According to r²SCAN, Zr6Ru5Cu [Immm] has a mean imaginary part of the interband dielectric function from 800 to 2500 nm of 38.
According to r²SCAN, CaZnGa$_2$Al [I$\bar{4}$m2, No. 119] has a 3d orbital population per Zn atom (occupied states) of 9.9, an occupied Zn 3d band centre relative to E$_F$ of -7.78 eV, a 4s orbital population per Ga atom (occupied states) of 1.2, an occupied Ga 4s band centre relative to E$_F$ of -7.12 eV, a 4p orbital population per Ga atom (occupied states) of 2.9 and an occupied Ga 4p band centre relative to E$_F$ of -3.00 eV.
At the r²SCAN level, In$_2$HfF$_6$ [P$\bar{3}$m1, No. 164] shows a magnitude of the Hf quadrupole coupling constant of 236 MHz, a maximum hafnium nuclear quadrupole resonance (NQR) frequency of 50.5 MHz, an EFG V$_{zz}$ (F) of 6.52 ×10²¹ V/m² and an electric field gradient asymmetry η at the fluorine nucleus of 0.00.
At the r²SCAN+rVV10 shifted to the HSE06 gap level, LiTl$_2$NpSe$_4$ [P2/m, No. 10] shows a computed optical absorption onset relative to E$_g$ of 0.27 eV, an energy at which direct absorption first reaches 10 per micrometre of 1.02 eV, an α$_{direct}$ at λ = 589 nm of 20 per μm and an ideal solar conversion efficiency of a 0.5 micron thick PV cell without phonon-assisted absorption of 8.8 %.
At the r²SCAN level, CaRuRh$_2$Ga$_4$ [R$\bar{3}$m, No. 166] shows a lightness (L*) of 78, a CIELAB red-green coordinate a* of -5, a CIE b* of 6 and a C*$_{ab}$ of 8.
At the r²SCAN level, CsDyMo2O8 [P2/c, monoclinic] shows an EFG V$_{zz}$ (Cs) of 7.19 ×10²¹ V/m², an electric field gradient asymmetry η at the cesium nucleus of 0.40, a magnitude of the Cs quadrupole coupling constant of 0.596 MHz, a maximum cesium nuclear quadrupole resonance (NQR) frequency of 0.126 MHz, an EFG V$_{zz}$ (Mo) of -8.09 ×10²¹ V/m² and an electric field gradient asymmetry η at the molybdenum nucleus of 0.43.
At the r²SCAN level, ScTaRu$_2$ [Fm$\bar{3}$m, No. 225] shows an E$_{form}$ of -0.68 eV/atom.
According to r²SCAN, Na$_3$PuS$_4$ [P2/c, No. 13] has a net magnetization of 0.38 μB per atom.
According to r²SCAN, SrLaPt10 [Pmmm] has a modulus of rigidity (G) of 76.0 GPa, a Young's modulus of 201 GPa, a ν of 0.32, a mass per unit volume of 16.1 g/cm^3, a bulk modulus of elasticity of 183 GPa and an elastic anisotropy (universal index) of 0.15.
According to r²SCAN, LaMgPd$_4$ [F$\bar{4}$3m, No. 216] has a 5d-projected local density of states at the Fermi level per eV per lanthanum atom of 0.34, a 4f-projected local density of states at the Fermi level per eV per lanthanum atom of 0.041 and a 4d-projected local density of states at the Fermi level per eV per palladium atom of 0.45.
At the r²SCAN level, Ta$_3$Co [Pm$\bar{3}$n, No. 223] shows an absorption cross section per unit volume of a small sphere in water from 400 to 700 nm of 8.9 μm²/μm³ and an absorption cross section per unit volume of a small sphere in water from 700 to 1350 nm of 2.5 μm²/μm³.
At the r²SCAN level, Li$_3$Au$_5$ [Cmmm, No. 65] shows an imaginary dielectric function ε$_2$ (interband only) at 0.5 eV of 106, an imaginary dielectric function ε$_2$ (interband only) at 0.75 eV of 71, an imaginary dielectric function ε$_2$ (interband only) at 1 eV of 45, an imaginary dielectric function ε$_2$ (interband only) at 1.25 eV of 28, an imaginary dielectric function ε$_2$ (interband only) at 1.5 eV of 15 and an imaginary dielectric function ε$_2$ (interband only) at 2 eV of 8.2.
At the r²SCAN+U level, Ba$_2$Sr$_6$MnTi$_7$O$_{24}$ [Cmm2, No. 35] shows a density of states effective mass for electrons of 3.9 mₑ, a N$_c$ at 300 K of 1.9e+20 cm⁻³, a CB1–CB2 separation within the CBM spin channel of 0.00 eV, an effective mass (holes) of 2.0 mₑ, a hole DOS effective mass of 4.8 mₑ and an effective density of states in the valence band at 300 K of 2.6e+20 cm⁻³.
At the r²SCAN level, Ag3CuS2 [P1] shows a first-order pressure coefficient of the electronic gap of -31.6 meV/GPa, a computed band gap volume deformation potential of 0.65 eV and a bulk modulus of elasticity of 20.6 GPa.
At the r²SCAN level, Sr$_2$PtAl$_3$ [P6$_3$/mmc, No. 194] shows an E$_{form}$ of -0.61 eV/atom.
According to r²SCAN shifted to the HSE06 gap, Al3Si2O7(OH)3 [P-1] has a refractive index at 589 nm for light polarized at 42° to a of 1.63, a refractive index at 589 nm for light polarized at 52° to a of 1.65 and a refractive index at 589 nm in a direction 30° from the b axis of 1.66.
At the HSE level, GdMo$_{16}$O$_{44}$ [P1, No. 1] shows a computed smallest valence-to-conduction band separation at the same k-point of 0.62 eV.
At the r²SCAN level, BaIr$_2$Sn$_2$ [P4/nmm, No. 129] shows a DOS at the Fermi level (SOC included) of 0.55 per eV per atom.
At the r²SCAN level, Hg$_4$InBr [P$\bar{1}$, No. 2] shows a lightness (L*) of 77, a CIELAB red-green coordinate a* of 1, a CIE b* of -1 and a C*$_{ab}$ of 2.
At the r²SCAN level, Ca$_2$Pd$_4$Sn$_3$Ge [P$\bar{4}$m2, No. 115] shows a density of states at the Fermi level of 0.43 per eV per atom.
According to r²SCAN, Rb$_2$Al(IO$_3$)$_6$ [R$\bar{3}$, No. 148] has a Bader volume averaged over Rb sites of 24.6 Å3, a Bader volume averaged over Al sites of 3.2 Å3, a Bader volume averaged over I sites of 16.0 Å3 and a Bader volume averaged over O sites of 15.2 Å3.
At the r²SCAN level, BaPd$_2$AuP [P4/nmm, No. 129] shows a mean atomic volume of 20.7 Å³/atom.
According to r²SCAN, CoIr$_6$Pt [C2/m, No. 12] has a stiffness coefficient c$_{11}$ of 594 GPa, a stiffness coefficient c$_{12}$ of 241 GPa, a stiffness coefficient c$_{13}$ of 187 GPa, a stiffness coefficient c$_{22}$ of 524 GPa, a stiffness coefficient c$_{23}$ of 241 GPa and a stiffness coefficient c$_{33}$ of 576 GPa.
According to r²SCAN+rVV10, SbSeI [P2$_1$/m, No. 11] has an electron effective mass m* (in-plane) of 0.20 mₑ, a density of states effective mass for electrons of 0.32 mₑ, a N$_c$ at 300 K of 4.6e+18 cm⁻³, an energy distance from the lowest conduction band to the next of 0.61 eV, an effective mass (holes) of 1.1 mₑ and an in-plane hole effective mass m*$_h$,∥ of 1.1 mₑ.
At the r²SCAN+U+rVV10 level, KHg$_2$FeCl$_8$ [P$\bar{1}$, No. 2] shows an energy above the convex hull of 48 meV/atom, a mass per unit volume of 4.12 g/cm^3 and a formation energy E$_f$ calculated with spin–orbit coupling (SOC) of -1.079 eV/atom.
At the r²SCAN level, Y$_5$AgAl$_4$ [P4/mmm, No. 123] shows a compression modulus of 67 GPa.
According to r²SCAN, CrMnRuGe [F-43m] has a density of states at the Fermi level of 0.47 per eV per atom.
At the r²SCAN+rVV10 level, Ba5Bi2OS [P4/mmm] shows an energy separation between the two highest valence bands of 0.00 eV.
According to r²SCAN, Ba$_3$Ca$_{12}$Mg [P4/mmm, No. 123] has a 5d-projected local density of states at the Fermi level per eV per barium atom of 1.54 and a 3d-projected local density of states at the Fermi level per eV per calcium atom of 0.70.
At the r²SCAN level, LaPd$_6$Si$_4$ [P$\bar{6}$m2, No. 187] shows a spectral reflectance R(λ) at 450 nm of 47 %, a spectral reflectance R(λ) at 550 nm of 44 %, a spectral reflectance R(λ) at 633 nm of 48 % and a spectral reflectance R(λ) at 650 nm of 50 %.
At the r²SCAN+rVV10 level, Fr2CeAg2Te4 [C2/m, monoclinic] shows an average Bader charge of Fr of 0.76 e, an average Bader charge of Ag of 0.10 e, an average Bader charge of Ce of 1.70 e and an average Bader charge of Te of -0.86 e.
According to r²SCAN+U, In3NpCl7 [Cm] has a μ$_{0M}$ of 0.10 T.